1. BaSr2FeO5 in Immm, spins alternating (110) planes: PBEsol density 5.822 g/cm³, mean distance to the nearest neighbour 2.138 Å
2. FeWO4Cl in Pmmn, spins parallel: rev-vdW-DF2 largest spin moment on one atom 3.901 μB
3. TaMo7 in Immm: HSE06 computed band gap 0.0 eV
4. InAl7As7Bi in Cm: PET-OMat-S (machine-learned potential) bulk modulus 60 GPa
5. TaMoAuAl5 in Pmm2, -0.5% (100) biaxial strain: HSE06 density of states within about 0.2 eV of the Fermi level 0.234 states/eV per atom, energy relative to the unstrained cell 0.543 meV/atom, mean in-plane stress, positive in tension -1.205 GPa
6. LiAgAl2Sn2Se8 in Imm2, uniaxially strained by +1% along [001]: PBEsol onset of strong absorption (10 per μm) 2.122 eV, reflectance at 589 nm 29.49 %, refractive index at 589 nm 3.305, extinction coefficient at 589 nm 0.463, refractive index at 193 nm 1.606, extinction coefficient at 193 nm 2.122
7. AuCu2GaS4 in I-42m, +2% biaxial strain in (001), no Poisson relaxation: PBEsol density of states within about 0.2 eV of the Fermi level 0.660 states/eV per atom, energy relative to the unstrained cell 8.175 meV/atom, mean in-plane stress, positive in tension 3.418 GPa
8. Mg2CuF8 in C2/m: SevenNet-0 (machine-learned potential) formation energy -2.3 eV per atom
9. ScNi2Pt2Au in Imm2, +1.6% biaxial strain in the (001) plane: PET-MAD-S 1.6 (machine-learned potential) volume 15 Å³ per atom
10. Nb3V2W3 in Immm: r2SCAN+SOC volume 16 Å³ per atom
11. MgLi2TiS4 in I-42m: MACE-MPA-0 (machine-learned potential) (remark: without LO-TO splitting) highest zone-center phonon 406 cm⁻¹
12. GdSn3 in P4/mmm, uniaxially strained by -0.5% along [110]: HSE06 computed band gap 0.0 eV